First-principles data

Crystal & Symmetry & Case & Method & Remark & E$_f$ [eV] \\
\hline
TiSi3O8 & Pmmm & neutral Si vacancy (site 1 of 3), 36-atom cell, from the pure elements & MS-B86bl & doubtful: it includes the strain energy of another functional's geometry & 13.6 \\
Al$_3$AgAu$_4$Ca$_2$ & P$\bar{4}$m2, tetragonal & neutral O$_\text{i}$, vs. pure elements, 30 atoms/cell & BEEF-vdW & doubtful: it includes the strain energy of another functional's geometry & -3.5 \\
InAgYCa & F$\bar{4}$3m, cubic & neutral Ag$_\text{Ca}$, vs. pure elements, 32 atoms/cell & SCAN+rVV10 & doubtful: it includes the strain energy of another functional's geometry & 1.5 \\
Cu$_7$Ge & Fm$\bar{3}$m, cubic & neutral Ge$_\text{Cu}$ (next to 12 Cu), Ge-rich environment, 32 atoms per supercell & r²SCAN+SOC & doubtful & 0.2 \\